DFT results

[HSE06+D3] Ca3Al2Si3O12 [Ia-3d]: calculated smallest direct gap = 7.26 eV, ρ_calc = 3.69 g/cm³ [observed: density = 3.6 g/cm³ (grossular garnet, from unit cell)]
[r2SCAN meta-GGA] Dion–Jacobson RbLaNb₂O₇ [Imma]: calculated smallest direct gap = 2.45 eV
[HSE06 hybrid DFT] alpha-B [R-3m]: calculated smallest direct gap = 2.50 eV [observed: B (amorphous): smallest direct gap = 1.38 eV (film, from spectral dependence of imaginary permittivity, optical constants)]
[HSE06 hybrid DFT] tetragonal Rb₂Li₄O₃ [I4/mmm]: calculated smallest direct gap = 3.11 eV
[HSE06 hybrid DFT] monoclinic GaCl [C2/m]: calculated smallest direct gap = 1.34 eV
[HSE06 hybrid DFT] rhombohedral Al₂CO [R3̄m]: calculated smallest direct gap = 3.96 eV, ρ_calc = 2.95 g/cm³ [observed: Al2CO (wurtzite, P63mc): density = 3.09 g/cm³ (X-ray density)]
[HSE06 hybrid DFT] tetragonal LiSrVS₄ [I4̄]: calculated smallest direct gap = 1.65 eV
[HSE06 hybrid DFT] tetragonal ThNI [P4/nmm]: calculated smallest direct gap = 3.72 eV
[HSE06 hybrid DFT] CuAlPo2 [I-42d]: calculated smallest direct gap = 0.65 eV
[r2SCAN meta-GGA] EuSiF6 [R-3m]: calculated smallest direct gap = 2.27 eV
[HSE06 hybrid DFT] monoclinic CoRhO₂(OH)₂ [Pm]: calculated smallest direct gap = 3.17 eV
[HSE06 hybrid DFT] hexagonal Al₂(SeO₃)₃ [P6₃/m]: calculated smallest direct gap = 6.41 eV
[r2SCAN meta-GGA] monoclinic PbCu₂SiS₄ [Cc]: calculated smallest direct gap = 1.87 eV
[HSE06 hybrid DFT] orthorhombic NbO₂Br [Pbcm]: calculated smallest direct gap = 2.78 eV
[HSE06 hybrid DFT] rhombohedral Cs₂PbB₆O₁₂ [R3̄]: calculated smallest direct gap = 4.80 eV
[r2SCAN meta-GGA] cubic La₃ScO₆ [Ia3̄]: calculated smallest direct gap = 3.16 eV
[GGA-PBEsol] tetragonal Na₂CdSiO₄ [I4̄]: calculated smallest direct gap = 2.92 eV
[HSE06 hybrid DFT] tetragonal PbCdF₄ [I4₁/amd]: calculated smallest direct gap = 5.49 eV
[HSE06 hybrid DFT] orthorhombic CuZnBr₃ [C222]: calculated smallest direct gap = 2.97 eV
[HSE06 hybrid DFT] Cs₂AgSbCl₆ double perovskite: calculated smallest direct gap = 3.26 eV
[HSE06 hybrid DFT] ilmenite NaBiO₃: calculated smallest direct gap = 2.87 eV, ρ_calc = 6.47 g/cm³ [observed: density = 6.5 g/cm³ (given as relative density)]
[HSE06 hybrid DFT] orthorhombic Sn₂TeO₇ [P2₁2₁2]: calculated smallest direct gap = 2.64 eV
[HSE06 hybrid DFT] Ba3Mg6Bi5Sb [P3m1]: calculated smallest direct gap = 1.21 eV, ρ_calc = 5.64 g/cm³, ΔE vs. competing phases = 2 meV atom⁻¹
[r2SCAN meta-GGA] orthorhombic Nb₃Co₄As₄ [Cmm2]: calculated smallest direct gap = 0.13 eV
[r2SCAN meta-GGA] cubic CaIn₂S₄: calculated smallest direct gap = 2.32 eV [observed: optical gap = 2.03 eV (powder, direct, hydrothermal microspheres, UV-Vis DRS Tauc plot)]
[HSE06 hybrid DFT] rhombohedral PrZnPO (remark: 4f levels left out): calculated smallest direct gap = 1.98 eV
[HSE06 hybrid DFT] hexagonal Na₃Sb: calculated smallest direct gap = 1.04 eV [observed: band gap = 1.1 eV (hexagonal, Na3As type, n-type)]
[HSE06 hybrid DFT] KNbB2O6 [Cc]: calculated smallest direct gap = 4.98 eV
[HSE06 hybrid DFT] tetragonal Cs₂NaLaBr₆ [I4/m]: calculated smallest direct gap = 5.66 eV
[HSE06 hybrid DFT] orthorhombic RbSnTeCl [Pmn2₁]: calculated smallest direct gap = 1.27 eV, ρ_calc = 4.23 g/cm³
[r2SCAN+rVV10] orthorhombic LuAuO₄ [Cmmm]: calculated smallest direct gap = 0.43 eV
[HSE06 hybrid DFT] ZnTiF6 [R-3]: calculated smallest direct gap = 6.53 eV